* TiNbZn4 [F-43m], neutral Zn vacancy, 24-atom cell, from the pure elements: PET-MAD-S 1.6 (machine-learned potential) defect formation enthalpy ΔH<sub>f</sub> 1.8 eV
* monoclinic Ca<sub>3</sub>Au<sub>2</sub>Ga<sub>7</sub> [C2/m], neutral interstitial H atom, supercell size: 36 atoms, reference: pure elements: DFT-r2SCAN defect formation enthalpy ΔH<sub>f</sub> 0.4 eV
* Sc4Pt2PdAg [R-3m], neutral Sc-on-Pt antisite, 32-atom cell, from the pure elements: DFT-PBEsol defect formation enthalpy ΔH<sub>f</sub> 3.2 eV
* tetragonal ScAg<sub>2</sub>Sb [P4/mmm], neutral missing Sb atom, supercell size: 32 atoms, reference: pure elements: DFT-r2SCAN defect formation enthalpy ΔH<sub>f</sub> 2.5 eV
* V3Mo [Fm-3m], neutral V vacancy (next to 4 Mo and 4 V), 32-atom cell, V-rich: DFT (LDA) (remark: doubtful: it includes the strain energy of another functional's geometry) defect formation enthalpy ΔH<sub>f</sub> 3.3 eV
* monoclinic MgNi<sub>4</sub>Al<sub>8</sub> [C2/m], neutral Ni-on-Al antisite defect (14-fold site), supercell size: 26 atoms, reference: pure elements: DFT-r2SCAN defect formation enthalpy ΔH<sub>f</sub> 0.2 eV
* cubic Li<sub>2</sub>CdGe [Fm-3m], neutral missing Ge atom, supercell size: 32 atoms, reference: pure elements: DFT-r2SCAN defect formation enthalpy ΔH<sub>f</sub> 0.8 eV
* tetragonal MgAg<sub>6</sub>Al [P4/mmm], neutral Ag-on-Al antisite defect, supercell size: 32 atoms, reference: pure elements: GAM (remark: doubtful: it includes the strain energy of another functional's geometry) defect formation enthalpy ΔH<sub>f</sub> 0.0 eV